DFT results

When the ligand transfer F* + AlCl(CH3)2 → Cl* + AlF(CH3)2, which hands Cl to a top Hf atom (originally bonded to 5 F and 3 O) on fluorinated m-HfO2(-111), F areal density 18.3 × 10¹⁴ cm⁻² (1.31 nm² cell) is calculated with r2SCAN+rVV10 (remark: the ligand ends on another atom; the starting site has a lower form; the surface is metastable, as it has a lower form), the zero-point correction to the reaction energy (from the separated reactants to the separated products) is -0.01 eV.

We ran r2SCAN+rVV10 on the etch step *MoI + *I → MoI2(g) (the Mo is an adatom, and takes I from the terrace) on Mo(110) at a terrace loading of 0.9 I/nm² (1.12 nm² cell) (remark: the open-shell product is less sure) and found that its zero-point correction to the reaction energy (to the separated products) is -0.04 eV.

When the etch step (*O)HfF3 + HF(g) + H2O(g) → *OH + HfF4(g) + H2O(g) (HF breaking the last Hf-O back bond, with H2O as the proton's relay; once the site has reacted with 2 HF; Hf in place of the reacting Si atom; the site also has a dative bond to *OH) on (101)-oriented α-cristobalite SiO2 with 4.9 single surface silanol groups per square nanometer (1.63 nm² cell) is calculated with r2SCAN+rVV10 (remark: the reference surface relaxed to a lower form), the zero-point correction to the reaction energy (from the separated reactants to the separated products) is 0.08 eV.

When the etch step F2(g) → 2 F (each on 1 Ge) (F2 breaking its F-F bond) on bare Ge(100), with buckled dimers (p(2×2)) (1.28 nm² cell) is calculated with r2SCAN+rVV10, the zero-point correction to the reaction energy (from the separated reactants to the product) is 0.04 eV.

When the reaction Al-O + HF → Al-F + H-O of one molecule with one Al-O bond in Zr2Al2O7 (amorphous) (at one 1.78 Å bond picked as typical, with the attacked Al bonded to 5 O, and the leaving O to 2 Al and 1 Zr at angles of 95° and 136° to the bond) is calculated with r2SCAN+rVV10 (remark: a learned potential made the glass; other bonds change too; the molecule falls apart with no barrier; the attacked bond doesn't fully break; includes a lasting rearrangement of the glass), the zero-point correction to the reaction energy (from the free gas and the empty glass) is 0.16 eV.

When the reaction H* + H* → H2(g) (recombinative desorption) at two neighbouring atoms of a step's edge (Si-H and Ge-H) on Si(001)-(2×1)-H surface with SB steps (unrebonded) (4.73 nm² cell) is calculated with r2SCAN+rVV10 (remark: a state with two lone dangling bonds may have a lower, spin-polarized form; its electronic state is in doubt), the zero-point correction to the reaction energy (to the separated products) is -0.15 eV.

We ran r2SCAN+rVV10 on the etch step (*N)3Si(NH2) + HF(g) + NH3(g) → (*N)2SiF(NH2) + *NH + NH3(g) (HF breaking the Si-N back bond, with NH3 as the proton's relay) on amorphous Si3N4 with 4.3 NH2 and 4.3 NH per nm² (at the Si that starts bonded to N at 1.72, N at 1.75, N at 1.77 and N at 1.77 Å, whose 1.77 Å bond breaks, 1.16 nm² cell) (remark: its edge-sharing tetrahedra may be unusually reactive; one patch of a glass that a learned potential made; one site of one small amorphous model; the surface is metastable, as it has a lower form) and found that its zero-point correction to the reaction energy (from the separated reactants to the separated products) is 0.13 eV.

We ran r2SCAN+rVV10 on the etch step (*Si)2SiCl2 + F(g) → (*Si)SiCl2F + *Si• (F• breaking the Si-Si back bond; once the site has reacted with 1 Cl2) on (111) surface of silicon with one Cl atop every top-layer Si atom (1.15 nm² cell) (remark: an adsorbed atom starts beneath the surface; includes the strain of a crowded layer; other bonds change too) and found that its zero-point correction to the reaction energy (from the separated reactants to the product) is 0.06 eV.

We ran r2SCAN+rVV10 on the etch step Cl2(g) → Cl (held as an anion, near the surface but with no covalent bond to it) + Cl (on 3 Mo) (Cl2 breaking its Cl-Cl bond) on monolayer MoS2, with one top S in 16 missing (1.40 nm² cell) and found that its zero-point correction to the reaction energy (from the separated reactants to the product) is 0.04 eV.

When the reaction Si-N + HF → Si-F + H-N of one molecule with one Si-N bond in hydrogenated amorphous silicon carbonitride (SiCN:H) with 21% H (modelled as Si46N32C26H28) (at one 1.73 Å bond picked as typical, with the attacked Si bonded to 2 N and 2 C, and the leaving N to 3 Si at angles of 121° and 122° to the bond) is calculated with r2SCAN+rVV10 (remark: the glass is a bond-switching model; this glass's gap and easiest reactions may be those of defects; the attacked bond doesn't fully break), the zero-point correction to the reaction energy (from the free gas and the empty glass) is 0.12 eV.

We ran r2SCAN+rVV10 on the reaction In-O + H2O → In-OH + H-O of one molecule with one In-O bond in In2O3 (amorphous) (at one 2.07 Å bond picked for a low transition state and for a low product, with the attacked In bonded to 5 O, and the leaving O to 3 In at angles of 90° and 143° to the bond) (remark: a learned potential made the glass; other bonds change too; the attacked bond doesn't fully break) and found that its zero-point correction to the reaction energy (from the free gas and the empty glass) is 0.12 eV.

We ran r2SCAN+rVV10 on the reaction Mg-O + H2O → Mg-OH + H-O of one molecule with one Mg-O bond in MgSiO3 (amorphous) (at one 1.97 Å bond picked for a low transition state and for a low product, with the attacked Mg bonded to 4 O, and the leaving O to 1 Si and 2 Mg at angles of 91° and 141° to the bond) (remark: a learned potential made the glass; other bonds change too; the attacked bond doesn't fully break) and found that its zero-point correction to the reaction energy (from the free gas and the empty glass) is 0.12 eV.

When the reaction Cl* + H* → HCl(g) (recombinative desorption) at the two atoms of one dimer (Si-Cl and Si-H) on otherwise clean Si(001)-2×1, with one P atom just under the site (2.36 nm² cell) is calculated with r2SCAN+rVV10, the zero-point correction to the reaction energy (to the separated products) is -0.09 eV.

When the reaction O-H* + (O)2TiCl2* → (O)3TiCl* + HCl (later ligand exchange; following O-H* + TiCl4 → O-TiCl3* + HCl and then O-H* + O-TiCl3* → (O)2TiCl2* + HCl; the grafted Ti is bonded to two O of the surface) on hydroxylated anatase TiO2(001), with 4.7 terminal OH per nm² (1.28 nm² cell) is calculated with r2SCAN+rVV10 (remark: may be largely strain), the zero-point correction to the reaction energy (to the separated products) is -0.12 eV.

We ran r2SCAN+rVV10 on the ligand transfer F* + BCl3 → Cl* + BFCl2, which hands Cl to the added Al atom (originally bonded to 5 F; already with 2 Cl in place of as many F) on α-AlF3(01-12) + 1 AlF3 (1.92 nm² cell) (remark: other bonds change too; the product has a lower form) and found that its zero-point correction to the reaction energy (from the separated reactants to the separated products) is 0.00 eV.

When the reaction Cl* + H* → HCl(g) (recombinative desorption) at the two atoms of one dimer (Si-Cl and Si-H) on otherwise H-covered Si(001)-2×1, with one C atom just under the site (2.36 nm² cell) is calculated with r2SCAN+rVV10, the zero-point correction to the reaction energy (to the separated products) is -0.08 eV.

When the etch step *IrBr2 + *Br → IrBr3(g) (the Ir is an adatom, and takes Br from the terrace) on Ir(111) at a terrace loading of 1.0 Br/nm² (1.02 nm² cell) is calculated with r2SCAN+rVV10 (remark: the open-shell product is less sure), the zero-point correction to the reaction energy (to the separated products) is -0.03 eV.

We ran r2SCAN+rVV10 on the ligand transfer O* + BF3 → O-BF2* + F*, which hands F to a top Mo atom (originally bonded to 6 O) on pristine α-MoO3(010) (1.29 nm² cell) (remark: a structure isn't fully relaxed; the slab may be too thin) and found that its zero-point correction to the reaction energy (from the separated reactants to the product) is 0.03 eV.

When the etch step *CuCl + *Cl → CuCl2(g) (the Cu is an adatom, and takes Cl from the terrace) on Cu(111) at a terrace loading of 4.6 Cl/nm² (0.88 nm² cell) is calculated with r2SCAN+rVV10 (remark: the open-shell product is less sure), the zero-point correction to the reaction energy (to the separated products) is -0.02 eV.

We ran r2SCAN+rVV10 on the etch step Cl2(g) → 2 Cl (each on 3 W) (Cl2 breaking its Cl-Cl bond) on bare WC(0001), ending in W (0.88 nm² cell) and found that its zero-point correction to the reaction energy (from the separated reactants to the product) is 0.04 eV.

When the reaction Si-O + H2 → Si-H + H-O of one molecule with one Si-O bond in Si2N2O (amorphous) (at one 1.6 Å bond picked as typical, with the attacked Si bonded to 3 O and 1 N, and the leaving O to 2 Si at an angle of 145° to the bond) is calculated with r2SCAN+rVV10 (remark: a learned potential made the glass; the attacked bond doesn't fully break), the zero-point correction to the reaction energy (from the free gas and the empty glass) is 0.28 eV.

We ran r2SCAN+rVV10 on the reaction Ga(CH3)3(g) + H* → Ga(CH3)2* + CH4(g) (exchange with a surface group; the molecule's C atom bonds to the surface group's H atom, and the rest of the molecule stays on the surface) at a surface Al atom on H-passivated AlN(0001) (H on three top atoms in four, 1.00 nm² cell) (remark: other bonds change too; the product isn't quite the equation's) and found that its zero-point correction to the reaction energy (from the separated reactants to the separated products) is 0.08 eV.

When the reaction Si-O + H2O → Si-OH + H-O of one molecule with one Si-O bond in amorphous HfSiO4 (at one 1.62 Å bond picked as typical, with the attacked Si bonded to 4 O, and the leaving O to 2 Si at an angle of 133° to the bond) is calculated with r2SCAN+rVV10 (remark: a learned potential made the glass; other bonds change too), the zero-point correction to the reaction energy (from the free gas and the empty glass) is 0.10 eV.

We ran r2SCAN+rVV10 on the reaction Zr-O + H2O → Zr-OH + H-O of one molecule with one Zr-O bond in ZrSiO4 (amorphous) (at one 2.23 Å bond picked as typical, with the attacked Zr bonded to 7 O, and the leaving O to 4 Zr at angles of 97°, 109° and 140° to the bond) (remark: a learned potential made the glass; other bonds change too; the attacked bond doesn't fully break) and found that its zero-point correction to the reaction energy (from the free gas and the empty glass) is 0.16 eV.

When the etch step XeF2(g) → F (on 3 Ag) + XeF (on 2 Ag) (XeF2 breaking its Xe-F bond) on bare Ag(111) surface (1.15 nm² cell) is calculated with r2SCAN+rVV10, the zero-point correction to the reaction energy (from the separated reactants to the product) is -0.02 eV.

When the etch step SF4(g) → F (on 2 Sr) + F (on 3 Sr and 1 Ti) + SF2 (on 2 O and 2 Sr) (SF4 breaking its S-F bond) on bare (001) face of tetragonal-phase SrTiO3, terminated by a SrO plane (1.21 nm² cell) is calculated with r2SCAN+rVV10, the zero-point correction to the reaction energy (from the separated reactants to the product) is -0.01 eV.

We ran r2SCAN+rVV10 on the reaction Ga-O + H2 → Ga-H + H-O of one molecule with one Ga-O bond in InGaZnO4 (amorphous) (at one 1.84 Å bond picked for a low product, with the attacked Ga bonded to 4 O, and the leaving O to 2 Ga and 1 Zn at angles of 89° and 96° to the bond) (remark: a learned potential made the glass; other bonds change too; reducing the cations instead may be far more favourable) and found that its zero-point correction to the reaction energy (from the free gas and the empty glass) is 0.25 eV.

When the reaction Ta-N + HF → Ta-F + H-N of one molecule with one Ta-N bond in Ta3N5 (amorphous) (at one 2.08 Å bond picked for a low transition state, with the attacked Ta bonded to 6 N, and the leaving N to 3 Ta at angles of 90° and 100° to the bond) is calculated with r2SCAN+rVV10 (remark: a learned potential made the glass; the molecule falls apart with no barrier; the attacked bond doesn't fully break), the zero-point correction to the reaction energy (from the free gas and the empty glass) is 0.12 eV.

We ran r2SCAN+rVV10 on the etch step *Co + *Br → CoBr(g) (the Co is an adatom, and takes Br from the terrace) on Co(0001) at a terrace loading of 1.2 Br/nm² (0.84 nm² cell) (remark: the open-shell product is less sure) and found that its zero-point correction to the reaction energy (to the separated products) is -0.03 eV.

When the reaction O-H* + O-HfCl3* → (O)2HfCl2* + HCl (later ligand exchange; following O-H* + HfCl4 → O-HfCl3* + HCl; the grafted Hf is bonded to one O and two OH of the surface) on hydroxylated hexagonal-phase La2O3 (0001) (OH coverage = 10.0 nm⁻²) (1.20 nm² cell) is calculated with r2SCAN+rVV10, the zero-point correction to the reaction energy (to the separated products) is -0.17 eV.

We ran r2SCAN+rVV10 on the reaction Si-N + H2 → Si-H + H-N of one molecule with one Si-N bond in amorphous SiOCN with 11 at.% H (Si40O40N18C10H14 model) (at one 1.71 Å bond picked as typical, with the attacked Si bonded to 1 O and 3 N, and the leaving N to 3 Si at angles of 117° and 135° to the bond) (remark: the glass is a bond-switching model; the attacked bond doesn't fully break) and found that its zero-point correction to the reaction energy (from the free gas and the empty glass) is 0.32 eV.

When the etch step *RhBr + *Br → RhBr2(g) (the Rh is an adatom, and takes Br from the terrace) on Rh(111) with 4.0 Br per nm² on its terrace (0.99 nm² cell) is calculated with r2SCAN+rVV10 (remark: another form of the site takes a further ligand with no barrier; r2SCAN+rVV10's magnetism here may be an artefact; the open-shell product is less sure), the zero-point correction to the reaction energy (to the separated products) is -0.02 eV.